Computed values

compound	space group	theory	result
Zr6IrAs2	P-62m	r²SCAN	CIE 1976 lightness 79; a* coordinate in CIELAB color space 0.00; CIELAB b* 3; metric chroma C*ab 3
Co3CrSe4	P-43m	r²SCAN	electric field gradient (EFG) Vzz at cobalt nuclei -5.66 ×10²¹ V/m²; asymmetry parameter of the electric field gradient at Co 0.63; magnitude of the Co quadrupole coupling constant 57.5 MHz; highest Co NQR frequency 11.8 MHz; electric field gradient (EFG) Vzz at chromium nuclei 1.62 ×10²¹ V/m²; asymmetry parameter of the electric field gradient at Cr 0.17
Rb3Cu2InF9	C2/m	HSE06	computed bandgap Eg for a single spin orientation 3.75 eV
Na2CaZn2S4	C2/m	r²SCAN	shortest Zn–S bond length 2.26 Å; shortest Ca–S bond length 2.79 Å; shortest Na–S bond length 2.83 Å